Calculated properties

Q: What does r²SCAN+rVV10 give for Si4As2O11 in P3m1, no. 156?
A: The volume per atom is 16 Å^3/atom.

Q: What does r²SCAN give for NaNbMo2Se3 in P2_1/m, no. 11?
A: The theoretical density is 5.88 g/cc, the signed distance to the hull of all other phases (positive above) is 94 meV atom⁻¹, the cohesive energy Ec is 4.53 eV per atom and the DOS(EF) is 0.33 per eV per atom.